Computed values

With r²SCAN+rVV10, we obtain for the etch step (*Ge)GeH3 + *Ge-H → *Ge + *Ge + GeH4(g) (GeH4 leaving, with a neighbour's H; once the site has reacted with 2 H2) on Ge(100)-2×1 with the dangling bond of every dimer atom saturated by one H (1.28 nm² cell) a Ge-H distance at the transition state (a bond that the reaction forms) of 1.59 Å, a germanium–hydrogen separation in the transition state for the bond that breaks of 1.89 angstrom and a TS bond distance of the Ge–Ge bond cleaved in the reaction of 3.40 angstrom.